{"compound": "cristobalite-like GeSe2", "space_group": "I-42d, tetragonal", "system": "Cd atom occupying a Ge lattice site (Cd_Ge)", "method": "r2SCAN+rVV10", "cadmium Bader net charge at a total defect charge of 0 [e]": 0.79, "cadmium Bader net charge at a total defect charge of -2 [e]": 0.75}